GaBaK in P-3m1 by r2SCAN → density 2.72 g/cm³, energy above competing phases 19 meV/atom, cohesive energy 2.22 eV/atom, states at Fermi level 0.57 per eV per atom
Re4PrSi2 in Cmmm by PBEsol → density 13.28 g/cm³, energy above competing phases 12 meV/atom, states at Fermi level 0.71 per eV per atom
La2SiO5 in P21/c by r2SCAN → density 5.46 g/cm³, energy above competing phases -35 meV/atom, cohesive energy 6.95 eV/atom
Sc2GeTe4 in C2/m by r2SCAN → density 5.31 g/cm³, energy above competing phases 53 meV/atom, cohesive energy 4.00 eV/atom
Ir2KO6 in P-31m by r2SCAN → density 6.25 g/cm³, energy above competing phases 27 meV/atom, cohesive energy 4.56 eV/atom, states at Fermi level 0.13 per eV per atom
Ca2K2Si2O7 in C2/m by r2SCAN → density 2.86 g/cm³, energy above competing phases -7 meV/atom, cohesive energy 5.67 eV/atom
smirnite (Bi2O5Te) by r2SCAN → density 7.75 g/cm³, energy above competing phases -25 meV/atom, cohesive energy 3.90 eV/atom; vs measured: density = 7.78 g/cm³ (smirnite, specific gravity)
Fe6CoAl in R-3m by r2SCAN → density 7.42 g/cm³, energy above competing phases 31 meV/atom, cohesive energy 4.67 eV/atom, states at Fermi level 0.46 per eV per atom
ZnBa2Se3 in Pnma by r2SCAN → density 5.31 g/cm³, energy above competing phases -5 meV/atom, cohesive energy 4.07 eV/atom
LuRuH3 in Cmcm by r2SCAN → density 9.74 g/cm³, energy above competing phases 2 meV/atom, cohesive energy 4.06 eV/atom
Os2Mg3P2 in C2/m by r2SCAN → density 7.39 g/cm³, cohesive energy 4.28 eV/atom, states at Fermi level 0.314 per eV per atom
W5Nb11 in Pm-3m by r2SCAN → density 11.70 g/cm³, energy above competing phases 18 meV/atom, cohesive energy 6.93 eV/atom, states at Fermi level 1.00 per eV per atom
La4GeTe3 in Cmmm by r2SCAN → density 6.23 g/cm³, energy above competing phases 1 meV/atom, states at Fermi level 0.42 per eV per atom
Bi5CsS8 in C2/m by r²SCAN+rVV10 → density 5.94 g/cm³, energy above competing phases 27 meV/atom, cohesive energy 3.30 eV/atom
In2SrO4 in Pnma by r2SCAN → density 6.81 g/cm³, energy above competing phases -65 meV/atom, cohesive energy 4.79 eV/atom
PtSc2Ge in Fm-3m by r2SCAN → density 8.09 g/cm³, energy above competing phases 167 meV/atom, cohesive energy 5.38 eV/atom, states at Fermi level 0.48 per eV per atom
MgScAlO4 in R3m by r2SCAN → density 3.54 g/cm³, energy above competing phases 54 meV/atom, cohesive energy 6.33 eV/atom
TaTl3O4 in Imm2 by r2SCAN → density 8.27 g/cm³, energy above competing phases 43 meV/atom
HfGeO4 in I41/amd by r2SCAN → density 7.52 g/cm³, energy above competing phases 20 meV/atom, cohesive energy 6.41 eV/atom
GdTlSe2 in R-3m by r2SCAN → density 7.26 g/cm³, energy above competing phases -49 meV/atom, cohesive energy 4.37 eV/atom; vs measured: GdTlSe2 (monoclinic): density = 7.13 g/cm³ (X-ray)
alpha-AuTi by PBEsol → density 12.37 g/cm³, energy above competing phases -10 meV/atom, states at Fermi level 0.51 per eV per atom
Sc2ZrO5 in Pnma by r2SCAN → density 5.18 g/cm³, energy above competing phases 132 meV/atom, cohesive energy 7.18 eV/atom
Cs3P7 in P41 by r2SCAN → density 2.89 g/cm³, energy above competing phases -45 meV/atom, cohesive energy 3.13 eV/atom
ordered CdTe0.5S0.5 in P3m1 by r²SCAN+rVV10 → density 5.39 g/cm³, energy above competing phases 52 meV/atom, cohesive energy 2.66 eV/atom